Simulation summary

When a Si atom (bonded to 3 N at 1.81 to 1.83 Å and 1 Si at 2.44 Å; 1.8 Å from the defect's centre; 1.2 Å into the amorphous Si3N4 from the interface at the N face (000-1) of Al0.25Ga0.75N) at an N vacancy (charge -1; 1.8 Å into the amorphous Si3N4 from the interface at the N face (000-1) of Al0.25Ga0.75N) in a stack of Si3N4 on polar-face Al0.25Ga0.75N is calculated with r²SCAN ΔSCF on HSE06 geometries (remark: atoms' shifts narrowly missed their lab check; one small model of the interface; the frozen core made Si's shifts 12% too large in test molecules), the ΔBE (Si 2p, same atom, with defect minus without) is -1.24 eV. When gaseous MeSH (name: methanethiol) is calculated with binary-encounter-Bethe (BEB) theory on Hartree-Fock orbitals with an ωB97M-V threshold (remark: not checked against measurements), the total electron impact ionisation cross-section at 70 eV is 7.08 Å², the total electron impact ionisation cross-section at 100 eV is 6.72 Å², the total electron impact ionisation cross-section at 200 eV is 5.13 Å², the total electron impact ionisation cross-section at 500 eV is 2.91 Å² and the total electron impact ionisation cross-section at 1000 eV is 1.74 Å². We ran HSE06 on a substitutional nitrogen impurity (N_O) in amorphous In-Ga-Zn-O of composition In:Ga:Zn = 2:1:3 (O site, d(O–Zn) = 1.94, 1.97 Å and d(O–In) = 2.12, 2.27 Å in the pristine structure) (remark: a learned potential made the glass; not checked against measurements, and a related check on crystals missed; one site in one model) and found that its charge-state transition level (-1/+1) referenced to the VBM is 1.44 eV. When interstitial O at the asymmetric 61.9° grain boundary (1 -5 5)/(-7 -1 1) (Σ17) in bcc Mo (site ranked 7 of 60 from the most stable by a learned potential, 0.71 solute atoms per nm²) is calculated with r²SCAN (remark: not checked against measurements; the solute changed the boundary's structure), the energy of segregation from the most favorable bulk Mo site (negative for exothermic segregation) is -2.25 eV. We ran r²SCAN molecular dynamics on the recoil ejection of SiCl from the surface of Si(111):Cl (1 Cl on each outermost Si) (kick 25° from the outward normal at a random open azimuth to the group SiCl as a whole, which has 3 Si-Si bonds to the surface and whose Si lies 2.06 Å below the highest atom, 1.15 nm² cell at 0 K, one trajectory after a recoil of 9.819 eV) and found that its normal kinetic energy of SiCl at 11.27 fs is 7.12 eV, its normal kinetic energy of SiCl at 21.69 fs is 5.43 eV, its normal kinetic energy of SiCl at 37.35 fs is 3.46 eV, its normal kinetic energy of SiCl at 54.16 fs is 2.62 eV, its normal kinetic energy of SiCl at 71.31 fs is 2.21 eV and its normal kinetic energy of SiCl at 92.53 fs is 1.83 eV. We ran rev-vdW-DF2 on r²SCAN+rVV10 geometries on one Mn atom on free-standing monolayer 1H-MoSe2 with one Mo vacancy (remark: the same calculation in r2SCAN+rVV10 missed its lab check) and found that its binding energy at the global-minimum site with respect to the free atom, positive if bound is 8.27 eV and its ΔE at the most stable site, relative to an adatom on the defect-free sheet is -7.65 eV. When a complex of substitutional phosphorus on the silicon site and interstitial hydrogen in quartz (SiO2) [P3_221] (charge 0, atom: O with 1 Si at 1.61 Å and 1 P at 1.67 Å, 1.7 Å from the defect) is calculated with r²SCAN ΔSCF (remark: such values missed their lab check), the O 1s binding energy shift with respect to the pristine bulk is -0.56 eV, the initial-state contribution to the O 1s core-level shift relative to the perfect crystal is -0.37 eV and the final-state contribution to the O 1s core-level shift relative to the perfect crystal is -0.19 eV. We ran HSE06 (partly with r²SCAN force constants) + T-matrix and Boltzmann transport on substitutional antimony on the indium site in zinc blende InP [F-43m] (charge state +1, 1 unpaired electron, free-carrier scattering neglected, defect concentration 1 × 10²⁰ cm⁻³) (remark: the same calculation in r2SCAN missed its lab check on dopants that give free carriers; leaves out scattering by the defect's spin or reorientation; from a small supercell, whose images affect the defect strongly) and found that its mean phonon-defect scattering rate at 0.5 THz (mass perturbation only) is 0.00017 ns⁻¹, its mean phonon-defect scattering rate at 1 THz (mass perturbation only) is 0.0039 ns⁻¹, its mean phonon-defect scattering rate at 1.5 THz (mass perturbation only) is 0.044 ns⁻¹, its mean phonon-defect scattering rate at 2 THz (mass perturbation only) is 0.38 ns⁻¹ and its mean phonon-defect scattering rate at 3 THz (mass perturbation only) is 0.42 ns⁻¹. We ran HSE06 on substitutional gallium on the carbon site in 3C-SiC [F-43m] (charge state -1) and found that its Ga self-force constant (same in all directions) is 24.9 eV/Å². When decomposition of adsorbed Si3H8 to adsorbed SiH3SiH2 and adsorbed SiH3 on Co/Si-terminated CoSi(100) is calculated with harmonic transition-state theory on rev-vdW-DF2 (remark: this method missed its lab check on barriers; it probably has a faster way to split), the lg(k_rev/s⁻¹) at 300 °C, site-normalised, unit coverages is 6.9 and the log10 of the reactive sticking probability at 300 °C is 0.0. When the reaction P=O + HF → P(F)-OH of one molecule with one P=O bond in phosphosilicate glass with one P to eight Si (modelled as Si32P4O74) (at one 1.45 Å bond picked as typical, with the attacked P bonded to O at 1.45, O at 1.57, O at 1.57 and O at 1.58 Å, and the double bond's O to 1 P) is calculated with r²SCAN+rVV10 (remark: not checked against measurements; the glass is a bond-switching model), the relative energy ΔE of the reactant complex (free gas + empty glass = 0) is -0.80 eV. When the gas-phase dissociation AlH(OtBu) → AlH + OtBu is calculated with r²SCAN-D4//ωB97X-D3(BJ) (remark: not checked against measurements), the D_0 is 3.66 eV. When a complex of substitutional fluorine on the nitrogen site and the gallium vacancy in wurtzite GaN (spin-polarized, total moment 2 μB at charge state +1 and 1 μB at charge state 0) is calculated with r²SCAN (remark: the spin is unsure; such energies were too low in their lab check), the photon energy of vertical emission on electron capture at charge +1, if radiative is 1.34 eV, the vertical photoionization energy for electron emission from charge state 0 is 2.08 eV, the vertical emission energy for radiative hole capture at charge state 0 is 0.29 eV and the vertical optical transition energy for hole ionization at q = +1 is 1.02 eV. When a surface Ru atom (bonded to 6 Al and 4 Ru, and to O of the adsorbate; level with the adsorbate-free surface's top heavy atom) beside intact adsorbed MoOCl4 on clean (110)-oriented RuAl surface (adsorbed at an areal density of 1.00/nm²) is calculated with r²SCAN+rVV10 (remark: at best metastable, as a reacted form is lower), the smallest bond length d(Ru–Al) is 2.50 Å, the Ru-Al bond length (max) is 2.64 Å, the Ru-Ru bond length (min) is 2.91 Å, the longest Ru–Ru bond length is 3.04 Å and the Ru–O bond length to the adsorbate is 2.41 Å. We ran HSE06 on substitutional vanadium on the silicon site in beta-Si3N4 (spin-polarized, total moment 1 μB at charge state 0 and 2 μB at charge state -1) and found that its configuration coordinate displacement ΔQ for the 0/-1 transition is 1.05 amu^½ Å and its largest atomic displacement between the 0 and -1 charge states is 0.11 Å. We ran harmonic transition-state theory on r²SCAN+rVV10//rev-vdW-DF2 on the reaction Ti(CH3CH(CH3)O)2* → Ti(CH3CH(CH3)O)* + CH3CH(CH3)O* on Si-terminated C49-TiSi2(021) (axes a < c < b) (remark: the same calculation in rev-vdW-DF2 missed its lab check on barriers) and found that its lg(k_rev/s⁻¹) at 300 °C, site-normalised, unit coverages is 6.5. When a free-standing (010) film of 6 cation layers cut from polar orthorhombic (Pca21) ZrO2 (polar axis c, with 1 × (O added as a peroxide) on each face per 27 Å² cell) is calculated with r²SCAN+rVV10 (remark: not checked against measurements; the k-mesh can miss a band edge), the EA (bulk band edge, mean of both faces) is 3.30 eV. We ran r²SCAN on r²SCAN+rVV10 geometries on 2H-stacked MoSe2 (P63/mmc) in which vanadium substitutes for 2% of the molybdenum atoms (impurity density 3.2×10²⁰ cm⁻³) (bulk layered structure, periodically repeated neutral impurities, r2SCAN+rVV10 lattice of the pure host, spin-orbit coupling not included) (remark: not checked against measurements) and found that its ΔEV on doping (host-core aligned) is 0.046 eV, its Bloch spectral weight of the VB edge is 96 %, its percentage contribution of vanadium to the valence band maximum (VBM) is 4.3 %, its ΔE_CBM (doped minus undoped, host cores aligned) is 0.020 eV, its spectral weight retained by the conduction band edge is 99 % and its V character of the CBM is 0.7 %. When the gas-phase dissociation SiMe3(Me-amd)⁺ → SiMe2(Me-amd) + CH3⁺ (Me-amd: N,N'-dimethylacetamidinato) is calculated with ωB97M-V//ωB97X-D3(BJ) (remark: not checked against measurements), the fragmentation energy at 0 K is 5.90 eV. When a single Co adatom on two layers of pseudomorphic Co on Cu(100) is calculated with PBEsol (remark: the added element's arrangement is assumed), the nearest-neighbor Co distance at the lowest-energy site is 2.30 Å, the Δz from the clean surface's topmost atom, at the most stable binding site is 1.50 Å, the Bader charge at the preferred adsorption site is -0.01 e and the size of the adatom's Hirshfeld spin moment at its lowest-energy binding site is 2.10 Bohr magnetons. We ran ωB97X-D3(BJ) on gaseous Ru(OH)3 (name: trihydroxoruthenium) and found that its stockholder (Hirshfeld) charge on Ru is 0.58 e, its Hirshfeld (stockholder) charge on each hydroxo group is -0.19 e, its unpaired spin population on ruthenium from Hirshfeld analysis is 0.95 and its Hirshfeld Nα − Nβ for each hydroxo ligand is 0.03. When the reaction NbCp(CO)4(g) + 2 SiHCl3(g) + 17/6 H2(g) → NbSi2(s) + 5/3 CH3CCH(g) + 4 CO(g) + 6 HCl(g) is calculated with rev-vdW-DF2 (remark: this method missed its lab check, putting depositions too far uphill), the E_elec(products) − E_elec(reactants) is 8.94 eV, the ΔG_rxn (200 °C, each gas at 1 bar) is 4.47 eV, the ΔG_rxn (300 °C, each gas at 1 bar) is 3.58 eV and the ΔG_rxn (400 °C, each gas at 1 bar) is 2.71 eV. When an O atom (bonded to 3 In and 1 Zn; 2.67 Å from the defect) at interstitial H (charge -1; as H on metal; nearest metals In at 1.8 Å, In at 2.1 Å, In at 2.7 Å, Zn at 3.1 Å and Zn at 3.4 Å) in amorphous In-Zn oxide (In:Zn = 2:1) is calculated with HSE06 on r²SCAN geometries (remark: such values missed their lab check; a learned potential made the glass; usually not the lowest form at this charge), the ¹⁷O quadrupole coupling C_Q (eQV_zz/h) is 3.05 MHz. We ran PBEsol on Hf0.5Zr0.5O2 in the tetragonal P42/nmc phase with 12.5% cerium substitution on the cation sublattice (zero stress, one Hf14Zr14Ce4O64 special quasirandom structure (SQS)) and found that its shortest lattice parameter of the pseudocubic cell is 5.100 Å, its intermediate-length cell edge in the pseudocubic setting is 5.105 Å and its largest of the three pseudocubic cell lengths is 5.197 Å. We ran ωB97M-V//r²SCAN+rVV10 on the reaction Zr* + F* + C2H6(g) → Zr(C2H5)* + HF(g) at the added Zr atom (originally bonded to 6 F) on β-ZrF4(100) with one added ZrF4 unit (1.54 nm² cell) (remark: not checked against measurements) and found that its ligand-uptake reaction energy is 2.08 eV. When Au on Hf's site in HfZrO4 [Cmmm] (with the pure elements as reservoirs) is calculated with r²SCAN with HSE06 band edges (remark: not checked against measurements), the defect formation energy E^f for a mid-gap Fermi level is 11.69 eV and the thermodynamically stable charge state at EF = E_VBM + Eg/2 is -1 e. When the InH3 + AsH3 dissociation channel of the isolated InH3(AsH3) molecule is calculated with r²SCAN-D4//ωB97X-D3(BJ) (remark: not checked against measurements), the D_0 is 0.34 eV. When a pseudomorphic Ir film on Au(110) (1 ML coverage) is calculated with r²SCAN+rVV10 (remark: includes a change of the substrate itself; a form with a torn or sheared substrate is lower), the work function is 5.15 eV, the shortest interfacial bond length to substrate Au is 2.60 Å, the net atomic charge from Bader analysis, per first-layer atom is 0.02 e, the surface-layer spin moment per atom, magnitude, from Hirshfeld analysis is 0.00 Bohr magnetons and the first moment of the top layer's d-projected DOS relative to EF is -1.61 eV. When NiCp2 adsorbed on bare Ir(111) (associative (non-dissociative) adsorption at 0.98 nm⁻²) is calculated with r²SCAN+rVV10 (remark: partly dissociated, with a bond stretched by over 18%), the substrate deformation energy E_def,sub is 0.41 eV, the adsorbate contribution to the deformation energy is 4.41 eV, the interaction energy of adsorbate and substrate frozen in their adsorbed geometries is -7.51 eV and the non-local dispersion part of the adsorption energy is -1.18 eV. When a V_O–F complex near the Si(001)/Al2O3 interface (0.2 Å into the amorphous Al2O3 from interface 1, the upper (001) face of Si against Al2O3) is calculated with r²SCAN (remark: one site in one model; not checked against measurements), the binding energy (positive if bound) relative to interstitial F 7.1 Å into the amorphous Al2O3 (Fermi level at the VBM of Si) is 0.41 eV, the binding energy (positive if bound) relative to interstitial F 7.1 Å into the amorphous Al2O3 (Fermi level at mid-gap of Si) is -0.35 eV and the binding energy (positive if bound) relative to interstitial F 7.1 Å into the amorphous Al2O3 (Fermi level at the CBM of Si) is -0.63 eV. We ran HSE06-D3(BJ)//r²SCAN+rVV10 on the reaction Mo(CO)6 → Mo(CO)5* + CO at a full inhibitor layer of pivalic acid (bound by tBuCOOH + OH* → C5H9O2* + H2O; 3.6 per nm²), less one molecule per cell, on amorphous Al2O3 with 7.2 OH per nm² (1.11 nm² cell) (remark: not checked against measurements; one patch of a glass that a learned potential made; the slab has a lower form) and found that its apparent barrier (transition state vs. separated reactants) is 1.56 eV, its transition-state energy relative to the adsorbed state is 2.15 eV, its energy of the adsorbed products relative to the separated reactants is 1.52 eV and its E(separated products) − E(separated reactants) is 1.23 eV. When atomic H on the Si-terminated MnP-type RhSi(011) surface (axes b < a < c, 1.3 H atoms/nm², most stable site) is calculated with r²SCAN+rVV10 on rescaled rev-vdW-DF2 geometries (remark: the same calculation in rev-vdW-DF2 missed its lab check on pure metals), the chemisorption energy of hydrogen (reference: 0.5 H2 gas, exothermic negative) is -0.33 eV.